{"compound": "a single Ag adatom on Al(111) under 3% of biaxial tension", "method": "transition-state theory on PBEsol with r2SCAN+rVV10's prefactor", "remark": "not checked against measurements; the prefactor is assumed, and may be tenfold off", "rate per path of exchange with a surface atom (25 °C) [s⁻¹]": 190000, "rate per path of exchange with a surface atom (100 °C) [s⁻¹]": 4.5e+06, "rate per path of exchange with a surface atom (250 °C) [s⁻¹]": 1.7e+08, "rate per path of exchange with a surface atom (400 °C) [s⁻¹]": 1.3e+09}